Simulation summary

Crystal; Symmetry; Case; Method; Result
Ga4Mn3Ni9; Pm-3m; -; DFT-r2SCAN; cell volume per atom 11.8 Å3/atom
SnSrTe2; P4/mmm; -; r2SCAN+rVV10; bulk elastic modulus 41 GPa
Mg3Pt12Sn; P4/mmm; -; DFT-r2SCAN; "Pt 5d PDOS per atom integrated over occupied states 9.1; platinum 5d band centre (filled states only, Fermi level at zero) -3.31 eV; Sn 5s PDOS per atom integrated over occupied states 1.5; tin 5s band centre (filled states only, Fermi level at zero) -7.78 eV; Sn 5p PDOS per atom integrated over occupied states 2.5; tin 5p band centre (filled states only, Fermi level at zero) -5.22 eV"
Ag3Au2Ba; P6/mmm; -; DFT-r2SCAN; "Ba 5p PDOS per atom integrated over occupied states 6.0; barium 5p band centre (filled states only, Fermi level at zero) -14.02 eV; Ag 4d PDOS per atom integrated over occupied states 9.9; silver 4d band centre (filled states only, Fermi level at zero) -4.89 eV; Au 5d PDOS per atom integrated over occupied states 9.8; gold 5d band centre (filled states only, Fermi level at zero) -4.47 eV"
Y2ScPt2; P4/mbm; -; DFT-r2SCAN; "reflectivity for light of wavelength 450 nm 43 %; reflectivity for light of wavelength 550 nm 55 %; reflectivity for light of wavelength 633 nm 58 %; reflectivity for light of wavelength 650 nm 58 %"
AlAu4Mg3; P4/mmm; -; DFT-r2SCAN; "unscreened Drude plasma energy 8.24 eV; lowest principal unscreened plasma frequency 7.97 eV; lowest plasmon energy 15.05 eV; localised surface plasmon Q factor (−ε1/ε2) for 633 nm light 1.6; total solar absorptance of an opaque surface 17 %; T_vis of a 10 nm film 19 %"
MnNaO4Pb; Imma; -; r2SCAN+U; valence-band separation Ev1 − Ev2 within the VBM spin channel 0.74 eV
La2LuSe3; P-3m1; -; r2SCAN+rVV10; "imaginary part of the dielectric constant due to interband transitions at 3 eV 1.7; imaginary part of the dielectric constant due to interband transitions at 5 eV 6.9"
MgCuAu2; P4/mmm; -; DFT-r2SCAN; "Cu 3d contribution to N(EF) in states per eV per Cu atom 0.085; Au 5d contribution to N(EF) in states per eV per Au atom 0.058"
Ag2GaS3; Cc; -; DFT-r2SCAN; "mean Bader effective charge QB of Ag 0.49 e; mean Bader effective charge QB of Ga 1.31 e; mean Bader effective charge QB of S -0.76 e"
Ba2EuIrO6; C2/m; -; DFT-r2SCAN; ΔEf -2.45 eV atom⁻¹
InRu4Ti3; R-3m; -; DFT-r2SCAN; "single-crystal elastic constant C11 341 GPa; single-crystal elastic constant C12 155 GPa; single-crystal elastic constant C13 159 GPa; single-crystal elastic constant C33 322 GPa; single-crystal elastic constant C44 109 GPa; single-crystal elastic constant C14 8.6 GPa"
Ag4LaY; Cmmm; -; DFT-r2SCAN; "imaginary part of the dielectric constant due to interband transitions at 3 eV 7.1; imaginary part of the dielectric constant due to interband transitions at 5 eV 6.1"
AlNb4Ru5; P4/mmm; 99Ru Mössbauer parameters; DFT-r2SCAN; mean isomer shift δ with respect to metallic ruthenium -0.06 mm/s
AlF8NaPb2; P-1; -; r2SCAN shifted to the HSE06 gap; "photon energy hν at the 1 per micron onset of direct absorption 6.21 eV; computed absorption onset relative to the band gap 0.16 eV; photon energy hν at the 10 per micron onset of direct absorption 6.52 eV; absorption coefficient at 589 nm from direct transitions 0.00 per μm; photovoltaic efficiency limit of a 0.5 μm film from direct optical transitions 0.0 %"
AuSc; P21/m; -; DFT-r2SCAN; "Sc 3d PDOS per atom integrated over occupied states 1.9; scandium 3d band centre (filled states only, Fermi level at zero) -2.12 eV; Au 5d PDOS per atom integrated over occupied states 9.6; gold 5d band centre (filled states only, Fermi level at zero) -5.23 eV"